First-principles data

Within r2SCAN+rVV10, the etch step (*Si)SiHCl2 + HCl(g) → *SiH + SiHCl3(g) (HCl breaking the last Si-Si back bond) on Si(111), with one H on each top Si atom (1.15 nm² cell) (remark: its k-points omit Γ, so the gap may be too wide) is found to have a lowest unoccupied energy level of the slab relative to vacuum after the reaction step and removal of any gaseous product of -3.62 eV.